Computed values

r²SCAN+rVV10 gives Cs₂Mg₃SnP₄ (space group No. 72) a V/N of 28 Å^3/atom.
r²SCAN, against HSE06's band edges gives Ca on Sm's site in Sm2MgPdO6 (space group P21/c) (remark: 4f levels left out) a depth ΔE of the deepest defect level from the closer of E_c and E_v of 0.45 eV and an acceptor energy level E_A measured from the top of the valence band of 0.45 eV.
r²SCAN+rVV10 gives 1T-NiTe₂ (space group No. 164) a density of 7.65 g cm⁻³, an energy relative to the most stable decomposition products of -22 meV/atom, a cohesive energy of 3.52 eV/atom and a density of states at the Fermi level of 0.52 per eV per atom. Measurements on NiTe2 (P-3m1) find a density of 7.72 g/cm³ (directly measured).
vdW-DF-cx predicts that Pb5Te4Se (space group R-3m) has a density of 8.25 g cm⁻³ and an energy relative to the most stable decomposition products of 4 meV/atom.
r²SCAN+rVV10 predicts that Sc₁₀Sn₃Sb₃ (space group No. 189) has a modulus of rigidity (G) of 53 GPa and an elastic modulus (E) of 130 GPa.
r²SCAN+rVV10 predicts that YInSe₂ (space group No. 166) has a modulus of rigidity (G) of 25 GPa and an elastic modulus (E) of 63 GPa.
the study of doping limits (r²SCAN, against HSE06's band edges) predicts that tetragonal ZrOS (space group P4/nmm) has an n-type Fermi-level pinning position below the conduction band edge of -0.99 eV and an E_F − E_V at the p-type doping limit of 0.27 eV.
r²SCAN predicts that Sc₃Fe₂Si₃ (space group No. 63) has a calculated bandgap of 0.0 eV.
r²SCAN, against HSE06's band edges predicts that sulfur at an interstitial site (Sᵢ) in Ga₄GeSb₂Se (space group No. 121) has a depth of the donor charge transition level from the CBM of 0.45 eV and a depth ΔE of the deepest defect level from the closer of E_c and E_v of 0.21 eV.
r²SCAN, against HSE06's band edges predicts that Y on V's site in Bi24V2O41 (space group P222) has an acceptor energy level E_A measured from the top of the valence band of 0.90 eV, a depth ΔE of the deepest defect level from the closer of E_c and E_v of 0.90 eV, a defect emission peak energy of 0.79 eV and a classical energy barrier to non-radiative capture at the defect of 0.15 eV.
r²SCAN+rVV10 predicts that CsGaP (space group No. 71) has an E_form of -0.5 eV/atom.
r²SCAN+rVV10 predicts that Pd₂Te₃ (space group No. 166) has a V/N of 24 Å^3/atom.
r²SCAN gives the (210) surface of Cd4SeS3 (space group P-43m) a surface formation energy of 0.7 J m⁻².
r²SCAN gives Cs₂TiGe₃O₉ (space group No. 176) an electronic contribution to the dielectric constant from r2SCAN of 3.48.
r²SCAN predicts that CaMnO₃ (space group No. 62) (remark: without LO-TO splitting) has a highest-frequency Γ mode without LO–TO splitting of 778 cm-1.
r²SCAN predicts that MgZn3Te4 (space group P-43m) (remark: no self-trapped carrier was found) has a self-trapped hole (STH) binding energy of 0.00 eV.
DD-RSH-CAM, as a correction to r²SCAN+rVV10 predicts that the (103) surface of Ag3InGa2S6 (space group I-4) has an ionisation energy (DD-RSH-CAM) of 6.72 eV and a depth of the DD-RSH-CAM conduction band minimum below the vacuum level of 4.15 eV.
HSE06 gives MnGe2Se4 (space group P21/m) a calculated bandgap of 1.0 eV.
r²SCAN+rVV10 predicts that a (112) slab of La₄In₂O (space group No. 139) has an E_vac − E_F of 3.4 eV.
HSE06 gives CaLa₂S₄ (space group No. 122) a calculated bandgap of 3.1 eV. Measurements on CaLa2S4 (Th3P4 type, I-43d) find a band gap of 2.7 eV (powder).
RPBE gives a (001) slab of CdAu₂GeTeSe₃ (space group No. 8) (remark: relaxed again to an a axis 19% longer than its try's) a ΔE_H (RPBE) of 0.61 eV.
r²SCAN+rVV10 gives BaBe(AsO4)F (space group Cc) an E_form of -2.7 eV/atom.
r²SCAN+rVV10 gives Sc₃Sb₂ (space group No. 129) (remark: the magnetic order is undecided) a largest site-resolved magnetic moment of 0.36 μB, a saturation magnetization of 0.05 T, a magnitude of the spin polarisation P at the Fermi energy of 27 % and an energy of the lowest non-ferromagnetic order relative to the ferromagnetic state of 0.0 meV per magnetic atom.
the study of doping limits (r²SCAN+rVV10, against HSE06's band edges) gives TiNF (space group No. 59) an n-type Fermi-level pinning position below the conduction band edge of -0.08 eV and an E_F − E_V at the p-type doping limit of 0.89 eV.